Task: estimate the HSEsol result for fcc gold (under uniaxial strain of -2.4% in the [110] direction).
Answer: theoretical VBM–CBM gap 0.00 eV
In experiments on unstrained Au (Fm-3m), the band gap is 0 eV (a metal, no gap).

Task: estimate the r2SCAN+D3(BJ) result for monoclinic C7H3F2N (P21/m).
Answer: theoretical VBM–CBM gap 3.57 eV